DFT results

We ran r2SCAN on the (121) surface of FeIr4 (I4/m) (remark: on (121), O next to Fe, H to Ir) and found that its barrier to splitting adsorbed H2O in r2SCAN is 0.83 eV, its barrier to splitting gaseous H2O in r2SCAN is 0.25 eV, its energy of H2O's fragments side by side in r2SCAN is -0.22 eV and its transition-state energy for splitting H2O in r2SCAN is 0.247 eV.
When the (101) face of tetragonal Ag1 Ga2 (P4/mmm, no. 123) is calculated with r2SCAN (remark: on (101), O next to Ga, H to Ag and Ga), the barrier to splitting adsorbed H2O in r2SCAN is 1.21 eV, the barrier to splitting gaseous H2O in r2SCAN is 1.00 eV, the energy of H2O's fragments side by side in r2SCAN is 0.27 eV and the transition-state energy for splitting H2O in r2SCAN is 1.004 eV.
We ran r2SCAN on the (010) face of orthorhombic As4 Ba1 Cs1 Fe4 (Cmmm, no. 65) (remark: on (010), O next to Ba and Cs, H to As, Ba and Cs) and found that its barrier to splitting adsorbed H2O in r2SCAN is 0.43 eV and its transition-state energy for splitting H2O in r2SCAN is -0.296 eV.
When the (10-10) face of hexagonal In1 Pt2 Sb1 (P-6m2, no. 187) is calculated with r2SCAN (remark: on the In side of (10−10), O next to In, H to Pt), the barrier to splitting adsorbed H2O in r2SCAN is 1.01 eV, the barrier to splitting gaseous H2O in r2SCAN is 0.54 eV, the energy of H2O's fragments side by side in r2SCAN is -0.06 eV and the transition-state energy for splitting H2O in r2SCAN is 0.541 eV.
When the (211) face of tetragonal Cu4 Ge2 Tm1 (P42/mnm, no. 136) is calculated with r2SCAN (remark: on (211), O next to Tm, H to Ge and Tm), the barrier to splitting adsorbed H2O in r2SCAN is 0.63 eV and the transition-state energy for splitting H2O in r2SCAN is -0.524 eV.
We ran r2SCAN on the (01-11) face of trigonal C1 Nb2 (P-3m1, no. 164) (remark: on (01−11), next to Nb) and found that its barrier to splitting adsorbed H2O in r2SCAN is 0.14 eV, its energy of H2O's fragments side by side in r2SCAN is -2.64 eV and its transition-state energy for splitting H2O in r2SCAN is -0.646 eV.
We ran r2SCAN on the (112) face of tetragonal Ba1 In2 Pd1 Si1 (I4mm, no. 107) (remark: on the Si side of (112), O next to Ba, H to Ba and Si) and found that its barrier to splitting adsorbed H2O in r2SCAN is 0.75 eV, its barrier to splitting gaseous H2O in r2SCAN is 0.12 eV and its transition-state energy for splitting H2O in r2SCAN is 0.12 eV.
When the (001) face of tetragonal Cu3 Zr4 (I4/mmm, no. 139) is calculated with r2SCAN (remark: on (001), next to Cu and Zr), the barrier to splitting adsorbed H2O in r2SCAN is 0.85 eV, the barrier to splitting gaseous H2O in r2SCAN is 0.44 eV, the energy of H2O's fragments side by side in r2SCAN is -1.25 eV and the transition-state energy for splitting H2O in r2SCAN is 0.439 eV.
When the (221) face of cubic Al2 N1 Ta3 (P4132, no. 213) is calculated with r2SCAN (remark: on the TaAlN side of (221), next to Ta), the barrier to splitting adsorbed H2O in r2SCAN is 0.36 eV, the energy of H2O's fragments side by side in r2SCAN is -2.85 eV and the transition-state energy for splitting H2O in r2SCAN is -0.948 eV.
When the (001) face of orthorhombic C1 Cr3 (Pnma, no. 62) is calculated with r2SCAN (remark: on (001), next to Cr), the barrier to splitting adsorbed H2O in r2SCAN is 0.46 eV, the energy of H2O's fragments side by side in r2SCAN is -2.36 eV and the transition-state energy for splitting H2O in r2SCAN is -0.631 eV.
When the (10-10) face of trigonal Ge9 Pd25 (P-3, no. 147) is calculated with r2SCAN (remark: on the second side of (10−10), O next to Ge, H to Pd), the barrier to splitting adsorbed H2O in r2SCAN is 1.08 eV, the barrier to splitting gaseous H2O in r2SCAN is 0.62 eV, the energy of H2O's fragments side by side in r2SCAN is -0.47 eV and the transition-state energy for splitting H2O in r2SCAN is 0.619 eV.
We ran r2SCAN on the (001) face of TiSi2-type TiGe2 (remark: on (001), O next to Ti, H to Ge and Ti) and found that its barrier to splitting adsorbed H2O in r2SCAN is 0.64 eV and its transition-state energy for splitting H2O in r2SCAN is -0.278 eV.
When the (100) face of tetragonal Mn4 N3 (I4/mmm, no. 139) is calculated with r2SCAN (remark: on (100), O next to Mn, H to Mn and N), the barrier to splitting adsorbed H2O in r2SCAN is 0.55 eV, the barrier to splitting gaseous H2O in r2SCAN is 0.12 eV and the transition-state energy for splitting H2O in r2SCAN is 0.123 eV.
When the (010) surface of CoSn4 (Ccce) is calculated with r2SCAN (remark: on (010), next to Sn), the barrier to splitting adsorbed H2O in r2SCAN is 1.00 eV, the barrier to splitting gaseous H2O in r2SCAN is 0.89 eV, the energy of H2O's fragments side by side in r2SCAN is 0.34 eV and the transition-state energy for splitting H2O in r2SCAN is 0.889 eV.
When the (11-20) face of rhombohedral Ga1 Ge1 Mn2 Ru4 (R-3m, no. 166) is calculated with r2SCAN (remark: on (11−20), O next to Mn, H to Mn and Ru), the barrier to splitting adsorbed H2O in r2SCAN is 0.61 eV and the barrier to splitting gaseous H2O in r2SCAN is 0.07 eV.
We ran r2SCAN on the (131) face of orthorhombic B3 Fe1 Mn1 (Cmcm, no. 63) (remark: on (131), O next to Fe, H to B and Fe) and found that its barrier to splitting adsorbed H2O in r2SCAN is 1.00 eV, its barrier to splitting gaseous H2O in r2SCAN is 0.43 eV and its transition-state energy for splitting H2O in r2SCAN is 0.434 eV.
When the (10-10) face of hexagonal N2 Ti3 Zn1 (P63/mmc, no. 194) is calculated with r2SCAN (remark: on (10−10), O next to Ti, H to Ti and Zn), the barrier to splitting adsorbed H2O in r2SCAN is 0.23 eV, the energy of H2O's fragments side by side in r2SCAN is -1.75 eV and the transition-state energy for splitting H2O in r2SCAN is -0.665 eV.
We ran r2SCAN on the (111) face of cubic Ni4 Pt1 U1 (F-43m, no. 216) (remark: on the Pt side of (111), O next to Ni and U, H to Pt) and found that its barrier to splitting adsorbed H2O in r2SCAN is 0.41 eV and its transition-state energy for splitting H2O in r2SCAN is -0.357 eV.